{"compound": "Pd atom occupying an Nb site in amorphous NbN", "system": "average over sites", "method": "r²SCAN", "remark": "not checked against measurements; a learned potential made the glass", "substitution energy (against bulk Pd and bulk Nb) [eV]": 2.33}
{"compound": "Ca at the Mo(001)/TiN(001) coincidence interface", "system": "solute coverage 1 atom per 0.79 nm², 8:9 coincidence cell, 45° rotation, TiN strained -0.7% and -0.7%", "method": "RPBE", "remark": "not checked against measurements; an idealized interface, with no sites tried inside the TiN", "segregation energy from a substitutional site in bulk Mo (negative if bound) (most stable site) [eV]": -2.38}
{"compound": "zinc-blende gallium(III) antimonide", "system": "Sb vacancy, +3 charge state, 1 × 10²⁰ defects per cm³, excluding phonon scattering by free carriers", "method": "PBEsol (partly with r²SCAN force constants) + T-matrix and Boltzmann transport", "remark": "the same calculation in r2SCAN missed its lab check on dopants that give free carriers; the defect's scattering is probably a little low; the host's gap nearly or wholly closes in this functional; a lower structure may have been missed; this charge state may not be the stable one", "lattice thermal conductivity at 300 K (free paths limited by boundaries to 20 nm) [W/(m K)]": 2.43, "lattice thermal conductivity at 300 K (free paths limited by boundaries to 100 nm) [W/(m K)]": 3.75, "lattice thermal conductivity at 300 K (free paths limited by boundaries to 1000 nm) [W/(m K)]": 5.44}
{"compound": "SiO2(101) (α-cristobalite, 4.9 single silanols/nm²)", "system": "band of the O-H stretch of weakly hydrogen-bonded OH bonded to Si (4 modes per cell) at the reacting site before the step O-MoOCl3* + NH3 → O-MoOCl2(NH2)* + HCl (earlier: MoOCl4 binds at O-H and loses Cl as HCl), cell area 1.6 nm²", "method": "GGA-PBEsol", "mean length of the stretching bonds [Å]": 0.977}
{"compound": "4H-carborundum", "system": "Cu on the Si site (Cu_Si), 4H phase, defect on the Si h site, charge state -2, 1 unpaired spin, without free-carrier scattering, orientationally averaged", "method": "HSE06 (partly with r²SCAN force constants) + T-matrix and Boltzmann transport", "remark": "the same calculation in r2SCAN missed its lab check on dopants that give free carriers; the defect's scattering is probably a little low; leaves out scattering by the defect's spin or reorientation; rough, as it's largely extrapolated to long waves; rough, as its electronic state depends on the k-points", "lattice thermal conductivity at 300 K (1e21 defects/cm³) [W/(m K)]": 58.0}
{"compound": "bond scission step Si3H8* → SiH3SiH2SiH2* + H* on the Ni/Si-terminated (111) facet of NiSi at an initial coverage of 6.9 Cl* per nm²", "system": "surface cell area 1.16 nm²", "method": "harmonic transition-state theory on RPBE//rev-vdW-DF2", "remark": "the layer rearranges into a higher form than its reference, and a lower one may exist", "log10 of the backward rate constant in s⁻¹ (300 °C, per site at unit coverages)": 9.4}
{"compound": "a-In–Ga–Zn–O with cation ratio In:Ga:Zn = 1:1:2", "system": "O atom (bonded to 3 In and 1 Zn; 3.52 Å from the defect) at an O vacancy holding two H (charge +2; as one H on metal and a hydroxyl; the missing O was bonded to 1 In, 1 Ga and 2 Zn; nearest metals Zn at 2.0 Å, Zn at 2.0 Å, In at 2.2 Å, Ga at 2.4 Å and Zn at 3.4 Å)", "method": "r²SCAN", "remark": "not checked against measurements; a learned potential made the glass; without the cell's charged background, about 0.2 eV higher per unit of positive charge; with the core hole its sign may differ", "initial-state O 1s binding-energy shift (relative to its element's mean in the defect-free film) [eV]": 0.59, "initial-state O 1s binding-energy shift (relative to the same atom without the defect) [eV]": 0.26}
{"compound": "bixbyite indium sesquioxide", "system": "Rh on the In site (Rh_In), charge +1, spin 1/2, on the In site with 6 O at a mean 2.18 Å, about Ci symmetry, nucleus: In with 6 O at 2.13 to 2.27 Å, 3.34 Å from the atom with the most spin, mean of 2 alike", "method": "r²SCAN on HSE06 geometries", "quadrupole coupling eQVzz/h of ¹¹⁵In [MHz]": 150, "net spin on the atom (in its Voronoi cell) [electrons]": -0.001}
{"compound": "hydroxylated anatase TiO2(001), with 4.7 terminal OH per nm²", "system": "surface Ti atom (bonded to 5 O, and to O of the adsorbate; 1.5 Å below the adsorbate-free surface's top heavy atom) beside adsorbed atomic O, coverage 0.78 per nm²", "method": "r²SCAN+rVV10", "remark": "the real surface's full reconstruction is left out; a bond of the surface opens", "shortest bond length Ti-O [Å]": 1.78, "longest bond length Ti-O [Å]": 2.18, "bond length Ti-O (to the adsorbate) [Å]": 2.04}
{"compound": "reaction Rh(cod)(Cp)* → Rh(cyclo[CH2CH2CHCHCH2CHCHCH])(Cp)* + H* on Rh(111) precovered with 7.6 O per nm²", "system": "1.57 nm² cell, cod: 1,5-cyclooctadiene", "method": "harmonic transition-state theory on optB88-vdW//rev-vdW-DF2", "remark": "the same calculation in rev-vdW-DF2 missed its lab check on clean surfaces' barriers; the layer rearranges into a higher form than its reference, and a lower one may exist; the layer has a lower arrangement that the search missed; the search may have missed a lower arrangement of the layer; may be too fast, as any rise to the separated fragments isn't counted", "log10 of the forward rate constant in s⁻¹ (200 °C)": 5.4, "log10 of the forward rate constant in s⁻¹ (300 °C)": 6.9, "log10 of the forward rate constant in s⁻¹ (400 °C)": 7.9}
{"compound": "alpha-aluminium oxide", "system": "La–Zn complex (La_Al–Zn_Al), most stable configuration of each charge state", "method": "DD-r²SCAN", "remark": "not checked against measurements", "relaxation volume (charge 0) [Å³]": 22.3}
{"compound": "tetragonal SrTiO3", "space_group": "I4/mcm", "system": "Mo on Ti's site, charge -1, spin 3/2, about C4h symmetry, nucleus: Ti with 6 O at 1.88 to 1.99 Å, 3.9 Å from the atom with the most spin, mean of 6 alike", "method": "HSE", "remark": "some of the distortion may be the host's own", "net spin on the atom (in its Voronoi cell) [electrons]": 0.084, "net p spin on the atom (in its PAW sphere) [electrons]": 0.001, "net d spin on the atom (in its PAW sphere) [electrons]": 0.084}
{"compound": "gas-phase protolysis Nb((CH3)3CN)(N(CH3)2)3 + (CH3)3CNH2 → Nb((CH3)3CNH)((CH3)3CN)(N(CH3)2)2 + HN(CH3)2", "method": "transition-state theory with Eckart tunneling on ωB97M-V//ωB97X-D3(BJ)", "remark": "this method missed its lab check on rates", "log10 of the rate constant in cm³ molecule⁻¹ s⁻¹ (100 °C, high-pressure limit)": -18.6, "log10 of the rate constant in cm³ molecule⁻¹ s⁻¹ (200 °C, high-pressure limit)": -18.2, "log10 of the rate constant in cm³ molecule⁻¹ s⁻¹ (300 °C, high-pressure limit)": -17.9, "log10 of the rate constant in cm³ molecule⁻¹ s⁻¹ (400 °C, high-pressure limit)": -17.6}
{"compound": "gas-phase ligand exchange Mo(CH2CHCH2)Cp(CO)2 + Al(C2H5)3 → Mo(C2H5)Cp(CO)2 + Al(CH2CHCH2)(C2H5)2", "method": "ωB97X-D3(BJ)", "activation entropy at 298 K and 1 bar (from separated reactants, singlet path) [J/(mol K)]": -195.3, "zero-point contribution to the activation enthalpy (from separated reactants, singlet path) [kJ/mol]": 1.1}
{"compound": "orthorhombic Pmc2₁ MgZnO2 with Sb at 1.3×10²¹ cm⁻³ on 6.25% of Zn sites", "system": "chemically ordered alloy, supercell of neutral dopants, lattice constants from undoped r2SCAN, m dopant site, SOC not included", "method": "r²SCAN", "remark": "not checked against measurements; another form is close in energy, and other methods may prefer it", "calculated mean energy of the impurity band in the gap (above the valence band edge) [eV]": 0.88, "calculated bottom of the impurity band in the gap (above the valence band edge) [eV]": 0.78, "calculated top of the impurity band in the gap (above the valence band edge) [eV]": 0.93, "filling of the impurity band in the gap [%]": 100, "share on Sb of the impurity band in the gap [%]": 19, "share on Sb's neighbors of the impurity band in the gap [%]": 51}
{"compound": "additional O atom in a-Ru80P20", "system": "not ZPE-corrected, lowest-energy site of one cell, surrounding Ru atoms at 1.92, 2.04, 2.05 and 2.10 Å", "method": "PBEsol on rescaled r²SCAN geometries", "remark": "not checked against measurements; a most stable site has a host atom moved to another place, and a lower one may have been missed; a learned potential made the glass", "solution energy at the most stable site (per atom, from triplet O2 gas) [eV]": -0.66}
{"compound": "4-layer GaSe in the AbbA-BaaB-AccA-CaaC stacking order", "system": "stacking notation starts at the bottom, capitals mark anions", "method": "optB86b-vdW", "remark": "not checked against measurements; sensitive to the choice of valence shells", "interlayer binding energy (per interface) [meV/Å²]": 18.63}
{"compound": "HfO2 with the monoclinic P21/c structure, Sc acceptors on 12.5% of the cation sublattice, O-site vacancies (3.12%) providing charge compensation", "system": "in-plane cell vectors of the polar phase's (111) plane scaled by +2% biaxial strain, own orientation of lowest energy, one special quasi-random Hf28Sc4O62 cell", "method": "r²SCAN+rVV10", "remark": "not checked against measurements", "energy relative to the polar Pca21 film [meV per formula unit]": 5.6}
{"compound": "fcc Cu Σ17(410)[001] STGB with a solute Ru atom", "system": "1 solute atom per 0.79 nm²", "method": "r²SCAN", "remark": "only its sign was checked against measurements", "Rice-Wang change in the work of separation per solute atom (negative if embrittling) (solute left where the cleavage finds it) [eV]": 0.84, "change in the work of separation per area (solute left where the cleavage finds it) [J/m²]": 0.17}
{"compound": "8-formula-unit CaTiO3 perovskite supercell with 1 Ba substituted for Ca and 1 Zr for Ti", "system": "single SQS, zero stress, space group P1, pseudocubic axes with a ≤ b ≤ c", "method": "LDA", "remark": "not checked against measurements", "lattice constant a [Å]": 3.809, "lattice constant b [Å]": 3.842, "lattice constant c [Å]": 3.847, "volume per formula unit [Å³]": 56.29}
{"compound": "substitutional magnesium impurity on a host site 3.9 Å below the stepped (10-15) face of ruthenium", "method": "rev-vdW-DF2", "height of Mg above the clean surface's top atoms [Å]": -3.83, "displacement of Mg from the lattice site [Å]": 0.05, "distance from Mg to the nearest Ru [Å]": 2.67, "Bader charge of Mg [e]": 1.50, "largest displacement of a host atom [Å]": 0.11}
{"compound": "hydroxylated (-111) surface of monoclinic ZrO2 with 4.5 bridging OH groups per nm²", "system": "S atom (bonded to 6 F) of intact adsorbed SF6, surface coverage 0.75 nm⁻²", "method": "r²SCAN+rVV10", "shortest bond length S-F [Å]": 1.56, "longest bond length S-F [Å]": 1.60, "height above the adsorbate-free surface's top heavy atom [Å]": 2.2}
{"compound": "C diffusion along the Σ5(310)[001] STGB in fcc Ir", "method": "GGA-PBEsol", "remark": "the same calculation in r2SCAN missed its lab check", "segregation energy from its most stable site in bulk Ir (negative if bound) [eV]": -1.85}
{"compound": "hydroxylated HfO2 (monoclinic) (-111), 2.3 terminal + 2.3 bridging OH/nm^2", "system": "reaction O-H* + Cu(hfac)2 → O-Cu(hfac)* + Hhfac (first ligand exchange), 1.31 nm² surface cell", "method": "ωB97M-V//r²SCAN+rVV10", "remark": "r2SCAN+rVV10 missed its lab check on barriers; a higher saddle may lie on the way; a lower path may exist", "activation barrier (from the adsorbed state) [eV]": 1.20, "transition-state energy (relative to the separated reactants) [eV]": -1.61, "reverse barrier (from an intermediate) [eV]": 0.38, "overall barrier (largest rise from any state to a later one, desorption included) [eV]": 2.42}